Computed values

ZrNi₅Sb in P4/mmm by r2SCAN => interband contribution to ε2 at 3 eV 13, interband contribution to ε2 at 5 eV 7.5